Calculated properties

According to DFT-PBEsol, ZnAlInSe4 (space group I-4) (remark: doubtful: it includes the strain energy of another functional's geometry) has an E_mix (ref. ZnIn2Se4 and ZnAl2Se4, both I-4) of 0.582 meV per atom.